La3Ir, (100) surface slab, thickness ≈ 11 Å
functional: HSE
vacuum work function: 2.9 eV

Ti5GeSb2 (space group I4/mcm), (101) surface, 6.9 Å film
functional: GGA-PBEsol
vacuum work function: 3.8 eV

pyrite PdN2 (001), d_slab = 7.3 Å
functional: GGA-PBEsol
vacuum work function: 4.3 eV

tetragonal ScRu4Sn3 (100) (space group I4/mmm), d_slab = 11.2 Å
functional: r²SCAN
vacuum work function: 4.5 eV

tetragonal HfPd2Au (110) (space group P4/mmm), d_slab = 9.7 Å
functional: r²SCAN+SOC
vacuum work function: 4.6 eV

tetragonal TiPd7 (100) (space group I4/mmm), d_slab = 7.7 Å
functional: r²SCAN
vacuum work function: 4.8 eV

cubic AuAgSb (110) (space group F-43m), d_slab = 13.6 Å
functional: MGGAC
vacuum work function: 5.0 eV

La3Ru2Cu4 (space group C2/m), (010) surface, 4.2 Å film
functional: r²SCAN
vacuum work function: 3.2 eV

Pt4S2Se3Te3, Br substituting for Te (site 1 of 3) in a sheet, 1 in 6
functional: r²SCAN+D3(BJ)
remark: doubtful
vacuum work function: 4.2 eV

rhombohedral MgSc2Hf (10-10) (space group R-3m), d_slab = 4.6 Å
functional: r²SCAN+SOC
vacuum work function: 3.5 eV

monoclinic Hf3Zr2Ti2N7 (001) (space group C2/m), d_slab = 13.9 Å
functional: HSE
vacuum work function: 2.2 eV

tetragonal MnAlSi (100) (space group P4/nmm), d_slab = 9.5 Å
functional: GGA-PBEsol
vacuum work function: 4.6 eV

rhombohedral CaMgAu2 (11-20) (space group R-3m), d_slab = 9.3 Å
functional: r²SCAN
vacuum work function: 3.7 eV

NbMo (space group Pm-3m), (110) surface, 6.8 Å film
functional: WC
vacuum work function: 4.2 eV

monoclinic Sr2Ir2Sn (010) (space group C2/c), d_slab = 9.1 Å
functional: GGA-PBEsol
vacuum work function: 3.4 eV

tetragonal W2Mo5 (101) (space group I4/mmm), d_slab = 9.3 Å
functional: rVV10
vacuum work function: 4.3 eV

Ba4PtP, (001) surface slab, thickness ≈ 10 Å, indices referred to the ordered cell, Au substituted for the outermost Pt
functional: optB88-vdW
vacuum work function: 2.5 eV

Ir2CoZn, (110) surface slab, thickness ≈ 8 Å
functional: r²SCAN
remark: doubtful
vacuum work function: 5.0 eV

orthorhombic Mg3PtPd (010) (space group Cmcm), d_slab = 15.9 Å
functional: HSE
vacuum work function: 2.7 eV

hexagonal Hf2As (10-10) (space group P-62m), d_slab = 12.5 Å
functional: r²SCAN+SOC
vacuum work function: 4.0 eV

Nb3TiC2Ge2 (space group P3m1), (11-20) surface, 6.3 Å film
functional: r²SCAN+SOC
vacuum work function: 4.0 eV

PdAuAg, (100) surface slab, thickness: approx. 9 Å, indexing: ordered cell
functional: HSE
vacuum work function: 4.8 eV

monoclinic TiAgIn (100) (space group C2/m), d_slab = 21.4 Å
functional: GGA-PBEsol
vacuum work function: 4.2 eV

cubic ScRhCuAl (110) (space group F-43m), d_slab = 10.9 Å
functional: r²SCAN
vacuum work function: 3.9 eV